Calculated properties

half-Heusler ZrNiGe (temperature: 300, doping: 20) was studied in r²SCAN, where its n-type N_v*K* at 300 K and a carrier density of 10²⁰ cm⁻³ equals 5.1, its peak σS² along the most favorable axis relative to σS² along the least favorable axis at equal n-type doping (300 K) equals 1.0, its N_v*K* for holes (p = 10²⁰ cm⁻³, T = 300 K) equals 5.3 and its peak σS² along the most favourable axis relative to σS² along the least favourable axis at equal p-type doping (300 K) equals 1.0. Within r²SCAN, TaNb2N3 in P-6m2 (temperature: 300, doping: 20) is found to have an n-type N_v*K* at 300 K and a carrier density of 10²⁰ cm⁻³ of 1.7, a N_v*K* for holes (p = 10²⁰ cm⁻³, T = 300 K) of 4.4 and a two-signed S(300 K) of 0.0 uV/K. Within r²SCAN, sperrylite (platinum diarsenide) (temperature: 300, doping: 20) is found to have an n-type N_v*K* at 300 K and a carrier density of 10²⁰ cm⁻³ of 3.5, a peak σS² along the most favorable axis relative to σS² along the least favorable axis at equal n-type doping (300 K) of 1.0, a N_v*K* for holes (p = 10²⁰ cm⁻³, T = 300 K) of 13.0 and a peak σS² along the most favourable axis relative to σS² along the least favourable axis at equal p-type doping (300 K) of 1.0. Within r²SCAN, Hf2Ni2AlSb in I-42d (temperature: 300, doping: 20) is found to have an n-type N_v*K* at 300 K and a carrier density of 10²⁰ cm⁻³ of 4.0, a peak σS² along the most favorable axis relative to σS² along the least favorable axis at equal n-type doping (300 K) of 1.1, a N_v*K* for holes (p = 10²⁰ cm⁻³, T = 300 K) of 4.2 and a peak σS² along the most favourable axis relative to σS² along the least favourable axis at equal p-type doping (300 K) of 1.9. NaNbTe2 in P6_3/mmc (temperature: 300, doping: 20) was studied in r²SCAN, where its n-type N_v*K* at 300 K and a carrier density of 10²⁰ cm⁻³ equals 6.0, its peak σS² along the most favorable axis relative to σS² along the least favorable axis at equal n-type doping (300 K) equals 1.8, its N_v*K* for holes (p = 10²⁰ cm⁻³, T = 300 K) equals 2.9 and its peak σS² along the most favourable axis relative to σS² along the least favourable axis at equal p-type doping (300 K) equals 2.9. Ge2MoN4 in P-6m2 (temperature: 300, doping: 20) was studied in r²SCAN, where its n-type N_v*K* at 300 K and a carrier density of 10²⁰ cm⁻³ equals 2.1, its peak σS² along the most favorable axis relative to σS² along the least favorable axis at equal n-type doping (300 K) equals 892.6, its N_v*K* for holes (p = 10²⁰ cm⁻³, T = 300 K) equals 0.7 and its peak σS² along the most favourable axis relative to σS² along the least favourable axis at equal p-type doping (300 K) equals 1.6. Within r²SCAN, NbPtAl in F-43m (temperature: 300, doping: 20) is found to have an n-type N_v*K* at 300 K and a carrier density of 10²⁰ cm⁻³ of 3.3, a peak σS² along the most favorable axis relative to σS² along the least favorable axis at equal n-type doping (300 K) of 1.0, a N_v*K* for holes (p = 10²⁰ cm⁻³, T = 300 K) of 7.1 and a peak σS² along the most favourable axis relative to σS² along the least favourable axis at equal p-type doping (300 K) of 1.0.